Computed values

At the r²SCAN level, Ni₅Te₄ (Pmm2, orthorhombic) shows a maximum local magnetic moment of 0.51 μB, a volume magnetization μ0M of 0.00 T, an absolute value of the spin polarization at EF of 0.00 % and an energy by which FM order is favored over the best competing order of -6 meV per magnetic atom.
According to HSE06, Na₂In₂Mo₉Se₁₁ (C2/c, monoclinic) has an average volume per atom of 22.7 Å^3/atom.
At the r2SCAN+rVV10 level, Li3LaAt6 (C2/m) shows a mass density of 6.35 g/cm³ and a decomposition energy ΔEd (compound minus competing phases) of 28 meV per atom.
At the phonons at Γ and the response to a field (r2SCAN+rVV10) level, AgHg₂AlTe₄ (I4̄2m, tetragonal) (temperature: 300, bands: hse06, carriers: holes, doping: 19) shows a zero-frequency dielectric constant ε(0) given to AMSET of 17.2 and an effective polar optical phonon energy ħω_po of 10 meV.